{"formula": "c-In2O3", "case": "Ir-for-In substitution (IrIn), at the 8a Wyckoff position with 6 O nearest neighbours, average distance 2.18 Å", "xc": "DD-RSH-CAM", "remark": "a lower state may be missing; a further charge may be stable", "minimum stable charge q_min [e]": 0.00}
{"formula": "amorphous SiO2 with 4.1 OH per 100 Å² of surface", "case": "reaction MoF6 → MoF5* + F* at a full inhibitor layer of bis(dimethylamino)dimethylsilane (bound by SiMe2(NMe2)2 + H* → SiC4H12N* + C2H7N; 2.1 per nm²), surface cell area 1.45 nm², p = 10 Pa", "xc": "transition-state theory on r2SCAN+rVV10", "remark": "not checked against measurements; a product has no bond to the surface, and might desorb; one patch of a glass that a learned potential made; the product can fall back, so it assumes a further step that takes 1 s; the slab has a lower form; with estimated vibrations", "log10 of the site-normalized net reaction rate in s⁻¹ at 250 °C, with competing channels neglected": -11.0, "log10 of the site-normalized net reaction rate in s⁻¹ at 400 °C, with competing channels neglected": -8.7, "log10 of the site-normalized net reaction rate in s⁻¹ at 550 °C, with competing channels neglected": -8.9}
{"formula": "Mo2N(001) slab (β phase, Mo/N termination) with CH3F adsorbed", "xc": "rev-vdW-DF2", "shortest F-Mo distance (adsorbate F, surface Mo) [Å]": 2.35, "longest carbon-hydrogen bond length in the adsorbate [Å]": 1.10, "length of the C–F bond in the adsorbed state [Å]": 1.43}
{"formula": "anatase TiO2 with 2 La for Ti and 1 O vacancy in 24 formula units", "case": "lowest arrangement found, stress-free, space group Pmm2, the ideal anatase cell's axes a ≤ b, single domain at 0 K and fixed strain", "xc": "DFT-PBEsol", "remark": "the same calculation in r2SCAN+rVV10 missed its lab check; the anatase cell is partly reconstructed; the cell is polar, so this may be a frozen ferroelectric's response", "relative permittivity εr in the a direction from the D–E chord between ±1 MV/cm": 66.5, "a-axis polarisation induced by a field of 1 MV/cm [μC cm⁻²]": 5.80, "energy storage density (ESD) for a field of 1 MV/cm parallel to a [J/cm³]": 2.88}
{"formula": "reaction SiH2Cl2* → SiH2Cl* + Cl* on Co/Si-terminated CoSi(100) precovered with 8.5 Cl per nm²", "case": "supercell area of 1.17 nm²", "xc": "rev-vdW-DF2", "remark": "not checked against measurements; the surface itself rearranges; it may split as it lands; the layer rearranges into a higher form than its reference, and a lower one may exist", "reaction energy for separately adsorbed reactants and products [eV]": 1.57}
{"formula": "gas-phase reaction [Hf(SiH3)4]2 → 2 Hf(SiH3)4", "xc": "r2SCAN-D4//PBE0-D3(BJ)", "remark": "not checked against measurements", "ΔH_298K of dissociation [kJ/mol]": 476.0}
{"formula": "amorphous GeSe2 with one added Mo atom", "case": "lowest-energy site per supercell, averaged over supercells", "xc": "r2SCAN+rVV10 on r2SCAN geometries", "remark": "not checked against measurements; a learned potential made the glass; the guest binds to a flaw of the glass in some cells; inside a band", "trap level Et − Ev (+2/+1) [eV]": -0.20}
{"formula": "ordered Hf0.5Zr0.5O2", "sg": "Pc, #7", "case": "W-O pair (W_Hf–O_i), chemically ordered alloy, most stable configuration at every charge state", "xc": "hybrid DFT (HSE06)", "remark": "not checked against measurements", "lowest eigenvalue of the elastic dipole tensor in charge state 0 (positive for lattice expansion) [eV]": 1.3, "second-largest principal component of the elastic dipole tensor for charge state 0 (positive if the defect expands the lattice) [eV]": 8.0, "highest principal component of the elastic dipole tensor, P_max (charge state 0, positive for expansion of the host) [eV]": 10.3}
{"formula": "near-interface O vacancy with 2 incorporated F atoms in an amorphous Al2O3/bixbyite In2O3(001) stack", "case": "in the amorphous Al2O3, 5.2 Å away from interface 1", "xc": "HISS", "remark": "one site in one model; shallow levels aren't counted", "stable charge state across the band gap of bixbyite In2O3 [e]": 0.00}
{"formula": "amorphous InGaZnO_x (In/Ga/Zn molar ratio 1/4/1)", "case": "O atom (bonded to 3 Ga at 1.81 to 1.98 Å), defect-free, melt-quenched sample 1", "xc": "HSE06 on r2SCAN geometries", "remark": "such values missed their lab check; a learned potential made the glass; the sign means little, as η is near 1", "¹⁷O QCC (C_Q) [MHz]": 4.29}
{"formula": "gas-phase reaction Al(CH3CH(CH3)O)(N(CH3)2)2 → AlH(CH3CH(CH3)O)(N(CH3)2) + CH3NCH2", "xc": "transition-state theory on PBE0-D3(BJ) with Lindemann falloff", "remark": "the same calculation in ωB97M-V missed its lab check on main-group rates; the saddle lies below the separated products", "log10(k/s⁻¹) at 300 °C and 100 Pa N2": -2.5}
{"formula": "Si(111) with one H on each top Si atom", "case": "etch step (*Si)2SiF2 + F(g) → (*Si)SiF3 + *Si• (F• breaking the Si-Si back bond; once the site has reacted with 1 HF), 1.15 nm² supercell", "xc": "r2SCAN+rVV10", "remark": "this method missed its lab check on barriers; no saddle was found; semilocal DFT tends to lower or remove radicals' barriers; the path was followed in a higher electronic state", "ETS − EIS [eV]": 0.00}
{"formula": "MoSi2", "sg": "I4/mmm, #139", "case": "P-for-Si substitution (PSi)", "xc": "r2SCAN + defect scattering theory", "remark": "not checked against measurements; only the initial slope, as a whole at.% may add far less; may not be converged with the cell's size", "Δρ0,avg/c in the dilute limit [μΩ cm per at.%]": 13.9, "dρ_0,a/dc (c → 0) [μΩ cm per at.%]": 14.4, "c-axis residual resistivity per atomic percent in the dilute limit [μΩ cm per at.%]": 12.8}
{"formula": "a-In-Zn-O (cation ratio In:Zn = 1:3)", "case": "In atom (neighbours O at 2.16, 2.18, 2.18, 2.20, 2.23 and 2.34 Å; nearest metal Zn at 3.03 Å), defect-free, melt-quenched sample 4", "xc": "HSE06 ΔSCF on r2SCAN geometries", "remark": "not checked against measurements; a learned potential made the glass", "ΔEB(In 3d) with respect to the pristine-film In average [eV]": -0.04}
{"formula": "transition state of the gas-phase protolysis NiCp2 + HCl → NiCpCl + CpH", "case": "reaction in the triplet state", "xc": "ωB97X-D3(BJ)", "forming H–C bond length [Å]": 1.58, "MBO of the forming H–C bond": 0.26}
{"formula": "monoclinic HfO2", "sg": "P21/c", "case": "Ru on Hf's site, in its lowest form at each charge", "xc": "DD-r2SCAN", "remark": "not checked against measurements", "acceptor ionization energy (0/−1) [eV]": 3.20, "pressure dependence of the (0/-1) level above EV, d(ET − EV)/dP [meV/GPa]": 20, "pressure coefficient of the (0/-1) transition level relative to the conduction band, as depth below the CBM [meV/GPa]": -12}
{"formula": "Al(CH3CH(CH2)CH3)2(EtCp) adsorbed on Al/Ni-terminated NiAl(110)", "xc": "rev-vdW-DF2", "remark": "this method missed its lab check on binding energies; some starts fell apart, so it may be short-lived", "harmonic Gibbs free energy of adsorption at 10 Pa and 200 °C [eV]": 0.23, "harmonic Gibbs free energy of adsorption at 10 Pa and 300 °C [eV]": 0.54, "harmonic Gibbs free energy of adsorption at 10 Pa and 400 °C [eV]": 0.84}
{"formula": "amorphous InGaZnO_x (In/Ga/Zn molar ratio 4/2/3)", "case": "O atom (bonded to 1 Ga and 3 Zn; 3.37 Å from the defect) at interstitial H (charge +1; as a hydroxyl; nearest metals Ga at 2.4 Å, Zn at 2.5 Å, In at 2.5 Å, Zn at 2.7 Å and In at 2.7 Å)", "xc": "DFT (r2SCAN)", "remark": "such values missed their lab check; a learned potential made the glass", "¹⁷O QCC (C_Q) [MHz]": -1.51, "η (EFG)": 0.44}
{"formula": "splitting of surface-bound SiH into hydrogen and silicon adatoms on the (110) face of molybdenum already carrying 7.1 SiCl per square nanometer", "case": "supercell area of 1.12 nm²", "xc": "rev-vdW-DF2", "remark": "this method missed its lab check on clean surfaces' barriers; the barrier may be far too high, as the top wasn't joined to the reactant; no saddle, as the path falls straight to the products", "top of the proposed energy profile, referenced to the adsorbed reactant [eV]": 1.72, "E_max(proposed path) − E(separately adsorbed products) [eV]": 1.06}
{"formula": "the reaction CH2CH* → C2H2* + H* on Rh(211)", "xc": "harmonic transition-state theory on rev-vdW-DF2", "remark": "this method missed its lab check on barriers", "log₁₀ of the forward rate constant kf (s⁻¹) at 200 °C": 10.7, "log₁₀ of the forward rate constant kf (s⁻¹) at 300 °C": 11.0, "log₁₀ of the forward rate constant kf (s⁻¹) at 400 °C": 11.3, "common logarithm of the rate constant of the back reaction in s⁻¹ per site, at 300 °C and unit coverages": 5.9}
{"formula": "c-Ge (Fd-3m) at a substitutional Sb doping level of 3.4×10²⁰ cm⁻³ (atomic fraction 0.781%)", "case": "neutral dopants arranged periodically, fixed undoped r2SCAN cell, without spin-orbit interaction, Ec evaluated at L", "xc": "HSE06 on r2SCAN geometries", "remark": "not checked against measurements; the sampled k-points may miss some valleys", "Fermi energy above the conduction band edge for jellium doping of the pure host to the same electron density [eV]": 0.295}
{"formula": "a-InGaZnO4 functionalized with OH at 6.9 groups/nm²", "case": "Mg atom (bonded to 5 O of the surface) of the adsorbed product of the step O-H* + O-Mg(C5H5)* → (O)2Mg* + CpH (earlier: MgCp2 binds at O-H and loses Cp as CpH), surface coverage 0.86 nm⁻²", "xc": "r2SCAN on r2SCAN+rVV10 geometries", "remark": "one small patch, and a learned potential made the glass; the surface is metastable, as it has a lower form; the product may have lower forms", "ground-state partial charge on Mg from Bader analysis [e]": 1.70, "Bader charge of Mg with the core hole (hole charge included) [e]": 2.31, "ΔN_Bader of the adsorbate (core-hole state minus ground state, overestimates charge transfer)": 0.38}
{"formula": "TiSi2", "sg": "Fddd, #70", "case": "stoichiometric compound, lattice parameters in the order a < b < c", "xc": "RPBE + transition-state theory with r2SCAN vibrations", "remark": "the same calculation in r2SCAN missed its lab check on diffusion in compounds; leaves out a mechanism that could be faster; a lower path may exist", "activation energy for net-transport (non-tracer) diffusion of Ti along the c axis at 300 °C [eV]": 4.72, "log₁₀ of the c-axis Ti diffusivity for net mass transport (not the tracer diffusivity) in cm²/s at 100 °C": -62.4, "log₁₀ of the c-axis Ti diffusivity for net mass transport (not the tracer diffusivity) in cm²/s at 300 °C": -40.2, "log₁₀ of the c-axis Ti diffusivity for net mass transport (not the tracer diffusivity) in cm²/s at 400 °C": -34.1}
{"formula": "O vacancy–NH complex near the amorphous SiO2/amorphous InGaZnO4 interface (model 2)", "case": "in the amorphous InGaZnO4, 0.5 Å away from interface 1", "xc": "DFT (r2SCAN)", "remark": "one site in one model; one charge is only metastable; the glass itself may hold the carrier; the passivant doesn't stay bonded at the defect; includes a wider rearrangement of the stack; the same calculation in HSE06 missed its lab check", "+3/+1 CTL referenced to the VBM of amorphous InGaZnO4 [eV]": -0.15, "+2/+1 CTL referenced to the VBM of amorphous InGaZnO4 [eV]": -0.38}